YPtSn [P-62m] by r²SCAN => unscreened Drude plasma energy 2.94 eV, minimum principal-axis bare plasma energy ħω_p,min 2.26 eV, lowest plasmon energy ħω_pl 14.43 eV, solar energy absorption of an opaque layer 49 %, visible light transmittance of a 10 nm film 24 %, hyperbolic bandwidth 0.02 eV
SrAlSi [I41md] by r²SCAN => unscreened Drude plasma energy 3.75 eV, minimum principal-axis bare plasma energy ħω_p,min 3.34 eV, lowest plasmon energy ħω_pl 13.00 eV, solar energy absorption of an opaque layer 56 %, visible light transmittance of a 10 nm film 40 %, hyperbolic bandwidth 0.00 eV
CaFe<sub>2</sub>Si<sub>2</sub>B [P4/mmm] by r²SCAN => unscreened Drude plasma energy 2.90 eV, minimum principal-axis bare plasma energy ħω_p,min 1.52 eV, lowest plasmon energy ħω_pl 17.49 eV, solar energy absorption of an opaque layer 52 %, visible light transmittance of a 10 nm film 34 %, hyperbolic bandwidth 0.00 eV
Ca2AuGa3Al4 [P-4m2] by r²SCAN => unscreened Drude plasma energy 4.47 eV, minimum principal-axis bare plasma energy ħω_p,min 1.84 eV, lowest plasmon energy ħω_pl 13.49 eV, solar energy absorption of an opaque layer 40 %, visible light transmittance of a 10 nm film 15 %, hyperbolic bandwidth 0.40 eV
TiV<sub>2</sub>W [Fm-3m] by r²SCAN => unscreened Drude plasma energy 5.71 eV, lowest plasmon energy ħω_pl 10.46 eV, solar energy absorption of an opaque layer 41 %, visible light transmittance of a 10 nm film 22 %, mean interband ε″ (800–2500 nm) 31
CaCu<sub>2</sub>AgAl<sub>2</sub> [Cmmm] by r²SCAN => unscreened Drude plasma energy 5.45 eV, minimum principal-axis bare plasma energy ħω_p,min 3.95 eV, lowest plasmon energy ħω_pl 12.88 eV, negative of the ratio of the real to the imaginary part of the permittivity at 633 nm 0.57, solar energy absorption of an opaque layer 34 %, visible light transmittance of a 10 nm film 33 %
Ti<sub>2</sub>AlGe<sub>3</sub> [Amm2] by r²SCAN => unscreened Drude plasma energy 3.18 eV, minimum principal-axis bare plasma energy ħω_p,min 2.46 eV, lowest plasmon energy ħω_pl 18.22 eV, solar energy absorption of an opaque layer 46 %, visible light transmittance of a 10 nm film 19 %, hyperbolic bandwidth 0.00 eV
Mg<sub>2</sub>Pd<sub>5</sub>Sn [Pbam] by r²SCAN => unscreened Drude plasma energy 3.72 eV, negative of the ratio of the real to the imaginary part of the permittivity at 633 nm 0.62, solar energy absorption of an opaque layer 35 %, visible light transmittance of a 10 nm film 25 %, hyperbolic bandwidth 0.00 eV, mean interband ε″ (800–2500 nm) 47
Ti2PdAl8 [P4/mmm] by r²SCAN => unscreened Drude plasma energy 3.87 eV, minimum principal-axis bare plasma energy ħω_p,min 2.74 eV, lowest plasmon energy ħω_pl 16.60 eV, solar energy absorption of an opaque layer 43 %, visible light transmittance of a 10 nm film 22 %, hyperbolic bandwidth 0.00 eV
Au6Ge2Bi [C2/m] by r²SCAN => unscreened Drude plasma energy 6.26 eV, minimum principal-axis bare plasma energy ħω_p,min 5.86 eV, lowest plasmon energy ħω_pl 10.75 eV, negative of the ratio of the real to the imaginary part of the permittivity at 633 nm 0.99, solar energy absorption of an opaque layer 23 %, visible light transmittance of a 10 nm film 18 %
LaCu<sub>2</sub>Sn<sub>2</sub> [P4/nmm] by r²SCAN => unscreened Drude plasma energy 4.47 eV, minimum principal-axis bare plasma energy ħω_p,min 3.61 eV, lowest plasmon energy ħω_pl 13.19 eV, negative of the ratio of the real to the imaginary part of the permittivity at 633 nm 0.02, solar energy absorption of an opaque layer 42 %, visible light transmittance of a 10 nm film 25 %
Mn<sub>3</sub>Zn [P4/mmm] by r²SCAN => unscreened Drude plasma energy 4.81 eV, minimum principal-axis bare plasma energy ħω_p,min 4.11 eV, lowest plasmon energy ħω_pl 13.96 eV, solar energy absorption of an opaque layer 45 %, visible light transmittance of a 10 nm film 35 %, hyperbolic bandwidth 0.00 eV
Fe<sub>4</sub>Rh<sub>2</sub>Pd<sub>3</sub> [P-3m1] by r²SCAN => unscreened Drude plasma energy 5.18 eV, minimum principal-axis bare plasma energy ħω_p,min 5.12 eV, negative of the ratio of the real to the imaginary part of the permittivity at 633 nm 0.06, solar energy absorption of an opaque layer 38 %, visible light transmittance of a 10 nm film 17 %, hyperbolic bandwidth 0.00 eV
Sr<sub>2</sub>Pd<sub>2</sub>Cu [C2/c] by r²SCAN => unscreened Drude plasma energy 3.44 eV, minimum principal-axis bare plasma energy ħω_p,min 3.12 eV, lowest plasmon energy ħω_pl 7.10 eV, negative of the ratio of the real to the imaginary part of the permittivity at 633 nm 0.17, solar energy absorption of an opaque layer 47 %, visible light transmittance of a 10 nm film 39 %
LaIrPtSn<sub>2</sub> [P4/nmm] by r²SCAN => unscreened Drude plasma energy 4.34 eV, minimum principal-axis bare plasma energy ħω_p,min 2.55 eV, lowest plasmon energy ħω_pl 14.10 eV, negative of the ratio of the real to the imaginary part of the permittivity at 633 nm 0.30, solar energy absorption of an opaque layer 42 %, visible light transmittance of a 10 nm film 39 %
SrNiSn<sub>3</sub> [I4mm] by r²SCAN => unscreened Drude plasma energy 4.27 eV, minimum principal-axis bare plasma energy ħω_p,min 3.79 eV, lowest plasmon energy ħω_pl 13.00 eV, negative of the ratio of the real to the imaginary part of the permittivity at 633 nm 0.09, solar energy absorption of an opaque layer 39 %, visible light transmittance of a 10 nm film 19 %